Simulation summary

Compound & Symmetry & System & Method & Remark & Result \\
\hline
monoclinic Bi2 Ga1 Sb1 Te6 & Cm & -1.5% biaxial strain in the (100) plane & rev-vdW-DF2 & doubtful & DOS near E$_F$ (about ±0.2 eV) 0.186 states/eV per atom \\
trigonal Ag3 As1 Li3 P1 & P3m1 & - & PBE & - & DOS near E$_F$ (about ±0.2 eV) 0.044 states/eV per atom \\
trigonal Cu2 O4 Sn1 Zn1 & P-3m1 & -1.5% biaxial strain in the (0001) plane & LDA & - & DOS near E$_F$ (about ±0.2 eV) 0.556 states/eV per atom \\
hexagonal C2 Si1 Ta1 & P6$_3$mc & - & revPBE & - & DOS near E$_F$ (about ±0.2 eV) 0.344 states/eV per atom \\
GdZnTl & P63/mmc & - & LDA & doubtful & DOS near E$_F$ (about ±0.2 eV) 0.663 states/eV per atom; spin polarisation of the electronic states near the Fermi level -36.76 % \\
orthorhombic Ni1 Pd1 Pt1 Si6 & Imm2 & - & PBEsol & - & DOS near E$_F$ (about ±0.2 eV) 0.290 states/eV per atom \\
CsCl-type AlRu & - & - & PBE & - & DOS near E$_F$ (about ±0.2 eV) 0.821 states/eV per atom; average v$_F$ 5.394 10⁵ m/s \\
In2SbCl & R-3m & at 2 GPa & PW91 & - & DOS near E$_F$ (about ±0.2 eV) 0.525 states/eV per atom \\
B2 CuPd & - & - & PBEsol & doubtful & DOS near E$_F$ (about ±0.2 eV) 0.688 states/eV per atom \\
Lu2FeCoC2 & Pmmm & - & r²SCAN & doubtful: the average over energy may be far from the value at the Fermi level itself, and can even change the other way & DOS near E$_F$ (about ±0.2 eV) 0.342 states/eV per atom \\
HfZrCN & P2/m & -1% uniaxial strain along [001] & PBEsol & - & DOS near E$_F$ (about ±0.2 eV) 0.251 states/eV per atom; strain-induced change in total energy 1.856 meV atom⁻¹; axial stress under uniaxial loading (tensile positive) -4.497 GPa \\
orthorhombic Al4 Cu2 Ni1 Pt1 & Pmmm & - & PBE & - & DOS near E$_F$ (about ±0.2 eV) 0.246 states/eV per atom \\
cubic Cd1 Pb3 Te4 & Pm-3m & +2.4% biaxial strain in the (001) plane & PBEsol & doubtful: the k-mesh, or the interpolation on it, may be too coarse & DOS near E$_F$ (about ±0.2 eV) 0.106 states/eV per atom \\
Ti2SiGe & Pmmm & +1% biaxial strain in the (001) plane & PBE+SOC & - & DOS near E$_F$ (about ±0.2 eV) 0.594 states/eV per atom \\
Se2 Sn2 Te4 Zr1 & - & 2D form & LDA & - & DOS near E$_F$ (about ±0.2 eV) 0.277 states/eV per atom \\
rhombohedral As3 In5 N2 & R3m & +1.6% uniaxial strain along [0001] & r²SCAN & - & DOS near E$_F$ (about ±0.2 eV) 0.133 states/eV per atom \\
Sc2C & P-3m1 & - & PBE & - & DOS near E$_F$ (about ±0.2 eV) 0.899 states/eV per atom; average v$_F$ 2.088 10⁵ m/s; orientationally averaged ρλ figure of merit 16.23 10⁻¹⁶ Ω m²; (ρλ)_ab 12.69 10⁻¹⁶ Ω m² \\
tetragonal Mo1 O5 W1 & I4mm & - & PBEsol & - & DOS near E$_F$ (about ±0.2 eV) 0.395 states/eV per atom \\
hexagonal Mo1 N2 Nb1 & P-6m2 & +1.6% uniaxial strain along [0001] & revPBE & - & DOS near E$_F$ (about ±0.2 eV) 0.509 states/eV per atom; average v$_F$ 3.587 10⁵ m/s \\
orthorhombic C1 Fe4 Mn4 O1 & Pmmm & - & PBEsol & - & DOS near E$_F$ (about ±0.2 eV) 1.145 states/eV per atom; spin polarisation of the electronic states near the Fermi level -9.45 %; largest local magnetic moment (spin contribution) 2.906 Bohr magnetons \\
tetragonal C1 Ge3 & P-4m2 & -1% uniaxial strain along [100] & PBE & - & DOS near E$_F$ (about ±0.2 eV) 0.125 states/eV per atom; strain-induced change in total energy 0.630 meV atom⁻¹; axial stress under uniaxial loading (tensile positive) -1.151 GPa \\
eta-AuSn$_4$ & Ccce & - & SCAN & doubtful & DOS near E$_F$ (about ±0.2 eV) 0.434 states/eV per atom \\
monoclinic Ge1 Ni3 Pt1 Si3 & Pm & +2% uniaxial strain along [100], other dimensions held & PBEsol & - & DOS near E$_F$ (about ±0.2 eV) 0.287 states/eV per atom; strain-induced change in total energy 4.370 meV atom⁻¹; axial stress under uniaxial loading (tensile positive) 5.358 GPa \\
trigonal Ba2 Se6 Ti1 Zr1 & P-3m1 & on the lattice of Ba2ZrTiS6 & PBE & - & DOS near E$_F$ (about ±0.2 eV) 0.310 states/eV per atom \\